First-principles data

Calculations on a C atom (bonded to 3 H and Al; one of 5 alike) of intact adsorbed Al2Me6 on α-cristobalite SiO2(101) with 4.9 single silanols per nm² (coverage 0.61 per nm²) with r2SCAN on r2SCAN+rVV10 geometries (remark: partly dissociated, with a bond stretched by over 18%) yield a Bader charge of C (ground state) of -0.71 e, a Bader charge of C (with the core hole, counting its charge) of -1.38 e, an adsorbate's gain of Bader electrons with the core hole (which overstates the charge transfer) of 0.08 and a range of the initial-state C 1s shifts over the like atoms (highest less lowest) of 0.52 eV.

Calculations on dissociative electron capture by gaseous SbHF2 to give SbF2⁻ and atomic hydrogen with B2GP-PLYP-D3(BJ)//ωB97X-D3(BJ) (remark: not checked against measurements) yield a thermochemical threshold energy at 0 K of 1.27 eV.

Calculations on cubic Li2PdIn in F-43m (averaged over orientations, single crystal with fully diffuse surfaces) with r2SCAN+SOC + a Boltzmann size-effect model (remark: not checked against measurements; its bulk resistivity comes from a calculation that missed its lab check) yield a thin-film resistivity at 295 K (5 nm thick) of 16.9 μΩ cm, a thin-film resistivity at 295 K (10 nm thick) of 12.7 μΩ cm, a thin-film resistivity at 295 K (20 nm thick) of 10.5 μΩ cm and a thin-film resistivity at 295 K (50 nm thick) of 9.19 μΩ cm.

Calculations on SiCl3OC(CH3)(CHC(CH3)(O)) adsorbed on Si-terminated MnP-type RhSi(011) (axes b < a < c) with optB88-vdW//rev-vdW-DF2 (remark: the same calculation in rev-vdW-DF2 missed its lab check on binding energies; a lower, chelated state may have been missed) yield a harmonic free energy of adsorption at 10 Pa (200 °C) of -0.80 eV, a harmonic free energy of adsorption at 10 Pa (300 °C) of -0.48 eV and a harmonic free energy of adsorption at 10 Pa (400 °C) of -0.18 eV.

Calculations on interstitial Ru in monoclinic GaAl7N8 in Cm (an ordered alloy, with the pure elements as reservoirs) with HSE (remark: a lower state may be missing; a hybrid suits this metal reservoir poorly; not checked against measurements) yield a formation energy with Fermi level at valence band top (charge -1) of 12.61 eV and a formation energy with Fermi level at valence band top (charge -2) of 17.33 eV.

Calculations on a surface Ru atom (bonded to 2 H and 9 Ru, and to O of the adsorbate; level with the adsorbate-free surface's top heavy atom) beside reacted AlMe2(OiPr) (split into C4H10AlO (on Ru) and CH4 (with H from the slab, with no bond to the surface)) on Ru(0001) with 1 ML of H in fcc sites (coverage 0.99 per nm²) with RPBE ΔSCF on r2SCAN+rVV10 geometries (remark: its lab check passed, but had no case like this; other products may be lower) yield a core-level Ru 3d5/2 binding energy (from the Fermi level, calibrated to one measured line) of 279.97 eV and a core-level Ru 3d5/2 binding-energy shift (relative to the substrate's own line) of -0.02 eV.

Calculations on the reaction H2O(g) → O(surface) + H2(g) on clean Cu(100) surface after uptake of 1.0 O atoms/nm² (1.01 nm² cell) with RPBE//r2SCAN+rVV10 (remark: r2SCAN+rVV10 missed its lab check) yield a mean reaction energy (from zero up to this coverage) of 0.85 eV.

Calculations on an O atom (bonded to 1 In, 1 Ga and 2 Zn; 3.86 Å from the defect) at interstitial H (charge -1; as H on metal; nearest metals Ga at 1.6 Å, Ga at 2.0 Å, In at 2.6 Å, Zn at 3.5 Å and Zn at 3.5 Å) in InGaZnO4 (amorphous, quench rate = 270 K/ps) with r²SCAN (remark: not checked against measurements; a learned potential made the glass; usually not the lowest form at this charge; without the cell's charged background, about 0.2 eV higher per unit of positive charge; with the core hole its sign may differ) yield an initial-state O 1s binding-energy shift (relative to its element's mean in the defect-free film) of 0.03 eV and an initial-state O 1s binding-energy shift (relative to the same atom without the defect) of -0.02 eV.

With harmonic transition-state theory on optB88-vdW//rev-vdW-DF2, we obtain for the reaction CH3CH(CH3)OH* → CH3CH(CH2)OH* + H* on Rh(111) precovered with 3.0 PF3 per nm² (1.01 nm² cell) (remark: the same calculation in rev-vdW-DF2 missed its lab check on clean surfaces' barriers; may be too fast, as any rise to the separated fragments isn't counted) a log10 of the forward rate constant in s⁻¹ (200 °C) of 3.6, a log10 of the forward rate constant in s⁻¹ (300 °C) of 5.0 and a log10 of the forward rate constant in s⁻¹ (400 °C) of 6.0.

With optB88-vdW//rev-vdW-DF2, we obtain for Ti(N(CH3)2)2(C2H5)Cl adsorbed on Al-terminated γ-TiAl(110) (remark: the same calculation in rev-vdW-DF2 missed its lab check) a formation energy (against Ti(s), CH4(g), NH3(g), HCl(g) and H2(g)) of 0.27 eV.

Calculations on polar orthorhombic ZrO2 (space group Pca2₁) ((001) film at 0% biaxial strain, uniform polarization reversal with the polar and spacer layers swapping roles) with HSE06 on r2SCAN+rVV10 geometries yield a calculated band gap (at the transition state) of 5.87 eV.

Calculations on a Zn atom (with a share of the trapped electrons; neighbours O at 1.99, 2.06 and 2.14 Å; nearest metal Zn at 2.50 Å; 1.78 Å from the defect) at an O vacancy (charge 0; the missing O was bonded to 1 In, 1 Ga and 2 Zn; nearest metals Zn at 1.6 Å, Ga at 1.8 Å, Zn at 1.8 Å, In at 2.9 Å and Zn at 3.4 Å) in amorphous In-Ga-Zn oxide (In:Ga:Zn = 2:1:2) with r2SCAN ΔSCF (remark: not checked against measurements; a learned potential made the glass) yield a core-level Zn 2p binding-energy shift (relative to its element's mean in the defect-free film) of 0.06 eV.